Calculated properties

NdOBr (P4/nmm, No. 129)
functional: r²SCAN+rVV10
crystallographic density D$_{x}$: 6.52 g/cm³
E$_{compound}$ − E$_{competing}$ phases: -156 meV per atom

GaP$_{3}$N$_{6}$ (Fdd2, No. 43)
functional: r2SCAN
crystallographic density D$_{x}$: 3.77 g/cm³
E$_{compound}$ − E$_{competing}$ phases: -3 meV per atom
atomisation energy per atom: 4.65 eV per atom

VTl$_{2}$O$_{3}$ (Pnma, No. 62)
functional: r²SCAN+U
crystallographic density D$_{x}$: 7.40 g/cm³
E$_{compound}$ − E$_{competing}$ phases: 35 meV per atom

Nb$_{2}$S (P4/mmm, No. 123)
functional: rev-vdW-DF2
crystallographic density D$_{x}$: 7.13 g/cm³
E$_{compound}$ − E$_{competing}$ phases: 58 meV per atom
electronic DOS g(E$_{F}$): 0.61 per eV per atom